Simulation summary

Task: estimate the r2SCAN ΔSCF on r2SCAN+rVV10 geometries result for a C atom (in C4F6; bonded to 2 F and 2 C; one of 2 alike) of reacted octafluorocyclobutane (split into C4F6 (on Ta) and 2 × F (on Ta)) on bare cubic TaN(100), distorted (coverage 0.65 per nm²) (remark: its lab check passed, but had no case like this; the thin slab distorts; the surface is metastable, as it has a lower form; the slab is probably too thin, so it may be 0.4 eV off; other products may be lower).
Answer: BE(C 1s) relative to the Fermi edge with single-line experimental calibration 291.00 eV

Task: estimate the RPBE ΔSCF on r2SCAN+rVV10 geometries result for a C atom (in C8H10O2Ru; bonded to O and Ru, and to 3 Mo of the surface; one of 2 alike) of the adsorbed product of the step Ru(dmbd)(CO)3 → Ru(dmbd)(CO)2* + CO* (dmbd = 2,3-dimethylbutadiene) on clean Mo(110) surface (adsorbed at a surface density of 0.89 × 10¹⁴ per cm²) (remark: its lab check passed, but had no case like this; the product may have lower forms).
Answer: BE(C 1s) relative to the Fermi edge with single-line experimental calibration 284.60 eV

Q: What does HSE06 ΔSCF on r2SCAN+rVV10 geometries give for a C atom (bonded to 3 H and C) of intact adsorbed EtOH on dried a-SiO2 with strained, exposed Si atoms and 1.4 free OH groups per nm² (adsorbed at a surface density of 0.69 × 10¹⁴ per cm²) (remark: its lab check passed, but had no case like this; one small patch, and a learned potential made the glass; the surface is metastable, as it has a lower form)?
A: The C 1s binding energy (referenced to the vacuum level of the adsorbate-free surface, calibrated to one measured line) is 291.45 eV.

Q: What does r2SCAN ΔSCF on r2SCAN+rVV10 geometries give for a C atom (in C6H18HfN3; bonded to 3 H and N; one of 6 alike) of the adsorbed product of the step O-H* + Hf(NMe2)4 → O-Hf(NMe2)3* + HNMe2 on Ge(100)-(2×1), with one OH and one H on each dimer, and every OH on the same side of the row (coverage 0.78 per nm²) (remark: its lab check passed, but had no case like this; the product may have lower forms)?
A: The C 1s binding energy (referenced to the vacuum level of the adsorbate-free surface, calibrated to one measured line) is 290.27 eV.

Task: estimate the PBEsol ΔSCF on r2SCAN+rVV10 geometries result for a C atom (bonded to H, O and 2 C) of intact adsorbed iPrOH on bare TiN(100) (coverage 0.86 per nm²) (remark: its lab check passed, but had no case like this; the hole is probably overscreened in this small cell).
Answer: BE(C 1s) relative to the Fermi edge with single-line experimental calibration 287.88 eV

Task: estimate the RPBE ΔSCF on r2SCAN+rVV10 geometries result for a C atom (bonded to H and 2 C, and to 2 Rh of the surface) of intact adsorbed Ru(EtCp)2 on clean Rh(111) surface (adsorbed at a surface density of 1.01 × 10¹⁴ per cm²) (remark: its lab check passed, but had no case like this; partly dissociated, with a bond stretched by over 18%).
Answer: BE(C 1s) relative to the Fermi edge with single-line experimental calibration 284.45 eV

Q: What does PBEsol ΔSCF on r2SCAN+rVV10 geometries give for a C atom (bonded to 2 H and 2 C; one of 2 alike) of intact adsorbed Ru(EtCp)2 on O-precovered Ru(0001) (0.25 ML, hcp sites, 2×2) (adsorbed at a surface density of 0.99 × 10¹⁴ per cm²) (remark: its lab check passed, but had no case like this)?
A: The BE(C 1s) relative to the Fermi edge with single-line experimental calibration is 284.86 eV.

Q: What does PBEsol ΔSCF on r2SCAN+rVV10 geometries give for a C atom (in C9H24HfN3; bonded to 3 H and N; one of 3 alike) of the adsorbed product of the step Si-H* + Hf(NEtMe)4 → Si-Hf(NEtMe)3* + HNEtMe on hydrogen-passivated Si(111) surface with one H per outermost Si atom (adsorbed at a surface density of 0.87 × 10¹⁴ per cm²) (remark: its lab check passed, but had no case like this; the product may have lower forms)?
A: The C 1s binding energy (referenced to the vacuum level of the adsorbate-free surface, calibrated to one measured line) is 290.59 eV.